Simulation summary

compound	space group	method	result
calcium thioaluminate (CaAl2S4)	Cccm	DFT (r2SCAN)	nearest neighbours (Al–S) 2.24 Å; nearest neighbours (Ca–S) 3.01 Å
Br6CsPuRb	Cc	r2SCAN+U	nearest neighbours (Pu–Br) 2.76 Å; nearest neighbours (Rb–Br) 3.68 Å; nearest neighbours (Cs–Br) 3.77 Å
MgTiCoIr	F-43m	DFT (r2SCAN)	nearest neighbours (Mg–Ir) 2.63 Å; nearest neighbours (Ti–Co) 2.63 Å
Li3N4NbSr2	Pnnm	DFT (r2SCAN)	nearest neighbours (Nb–N) 1.95 Å; nearest neighbours (Li–N) 2.05 Å; nearest neighbours (Sr–N) 2.60 Å
zirconium(IV) molybdate (ZrMo2O8)	P-3m1	DFT (r2SCAN)	nearest neighbours (Mo–O) 1.70 Å; nearest neighbours (Zr–O) 2.08 Å
K2O7P2Sr	P21/c	DFT (r2SCAN)	nearest neighbours (P–O) 1.52 Å; nearest neighbours (Sr–O) 2.46 Å; nearest neighbours (K–O) 2.73 Å
AsRu2SbV2	Pm	DFT (r2SCAN)	nearest neighbours (V–Ru) 2.42 Å; nearest neighbours (Ru–As) 2.48 Å; nearest neighbours (Ru–Sb) 2.57 Å
Y5Si3H	P63/mcm	DFT (r2SCAN)	nearest neighbours (Y–H) 2.64 Å; nearest neighbours (Y–Si) 2.88 Å
AgCuInF6	C2/c	r2SCAN+U	nearest neighbours (Cu–F) 1.91 Å; nearest neighbours (In–F) 2.07 Å; nearest neighbours (Ag–F) 2.42 Å
Ca3PSb	Cmcm	r2SCAN+rVV10	nearest neighbours (Ca–P) 2.78 Å; nearest neighbours (Ca–Sb) 3.10 Å
O5OsP	C2/c	DFT (r2SCAN)	nearest neighbours (P–O) 1.53 Å; nearest neighbours (Os–O) 1.86 Å
NpS4Sr2	Pbam	r2SCAN+rVV10	nearest neighbours (Np–S) 2.64 Å; nearest neighbours (Sr–S) 2.96 Å
Pd8AlTe2	C2/m	DFT (r2SCAN)	nearest neighbours (Pd–Al) 2.56 Å; nearest neighbours (Pd–Te) 2.63 Å
AgBr6KTi	P-31c	r2SCAN+rVV10	nearest neighbours (Ti–Br) 2.52 Å; nearest neighbours (Ag–Br) 2.84 Å; nearest neighbours (K–Br) 3.21 Å
C2NiU	P4/nmm	DFT (r2SCAN)	nearest neighbours (C–C) 1.45 Å; nearest neighbours (Ni–C) 2.12 Å; nearest neighbours (U–C) 2.35 Å
C3N3Sb2Ti8	P-3m1	DFT (r2SCAN)	nearest neighbours (Ti–C) 2.08 Å; nearest neighbours (Ti–N) 2.09 Å; nearest neighbours (Ti–Sb) 2.89 Å
Ag14AuSn	Amm2	DFT (r2SCAN)	nearest neighbours (Ag–Ag) 2.88 Å; nearest neighbours (Ag–Au) 2.91 Å; nearest neighbours (Ag–Sn) 2.91 Å
NRh2Zr6	P21/c	DFT (r2SCAN)	nearest neighbours (Zr–N) 2.26 Å; nearest neighbours (Zr–Rh) 2.62 Å
FeMnS3	P21/m	DFT (r2SCAN)	nearest neighbours (Fe–S) 2.31 Å; nearest neighbours (Mn–S) 2.33 Å
strontium hexahydroxocuprate(II) (Sr2Cu(OH)6)	P21/c	r2SCAN+U	nearest neighbours (O–H) 0.97 Å; nearest neighbours (Cu–O) 1.96 Å; nearest neighbours (Sr–O) 2.50 Å
F8Ge2Sn	C2/m	r2SCAN+rVV10	nearest neighbours (Ge–F) 1.84 Å; nearest neighbours (Sn–F) 1.97 Å
BiSc2Te	Pbcm	r2SCAN+rVV10	nearest neighbours (Sc–Bi) 2.97 Å; nearest neighbours (Sc–Te) 2.97 Å
Br6KPbY	P-31c	r2SCAN+rVV10	nearest neighbours (Y–Br) 2.80 Å; nearest neighbours (Pb–Br) 3.02 Å; nearest neighbours (K–Br) 3.24 Å
LaRhSb	P63/mmc	r2SCAN+rVV10	nearest neighbours (Rh–Sb) 2.60 Å; nearest neighbours (La–Rh) 3.35 Å